Simulation summary

## O diffusion along the Σ7 (111) twist grain boundary in fcc Cu
RPBE results
remark: the same calculation in r2SCAN missed its lab check
migration barrier of the interstitial O (along [3-2-1]): 0.76 eV
migration barrier of the interstitial O (along [14-5]): 0.76 eV

## diffusion of O along the (11-21)[1-100] symmetric tilt GB in hcp Ti
r2SCAN results
remark: this method missed its lab check
migration barrier of the interstitial O (along [1-100]): 1.76 eV
migration barrier of the interstitial O (along [11-2-6]): 1.76 eV

## diffusion of O along the fcc Ir Σ5 (310)[001] symmetric tilt GB
RPBE results
remark: the same calculation in r2SCAN missed its lab check
migration barrier of the interstitial O (along [001]): 1.35 eV
migration barrier of the interstitial O (along [1-30]): 0.93 eV